Computed values

| crystal | symmetry | theory | volume [Å³/atom] |
|---|---|---|---|
| CrAt3 | P63/mcm | r²SCAN+rVV10 | 38.0 |